Calculated properties

[r2SCAN] RhTa₄ (No. 87), ε_biax = +3% in the (001) plane: density of states within about 0.2 eV of the Fermi level = 0.840 states/eV per atom, energy relative to the unstrained cell = 26.25 meV/atom, mean in-plane stress, positive in tension = 6.856 GPa
[r2SCAN] AgCuAu3Sn3 (P3m1), +1.5% biaxial strain in the (10-10) plane: density of states within about 0.2 eV of the Fermi level = 0.361 states/eV per atom, mean in-plane stress, positive in tension = 1.069 GPa